Si dangling bond (backed by two Si and one O) with B in place of the Si near the interface of SiO2 on Si0.75Ge0.25(001) strained to Si, Si0.75Ge0.25 side of interface 2, d = 0.8 Å
functional: HSE06
remark: one site in one model; not checked against measurements
passivation reaction energy (negative if exothermic) exchanging atoms with α-rhombohedral B and Si (Fermi level at mid-gap of Si0.75Ge0.25): -0.49 eV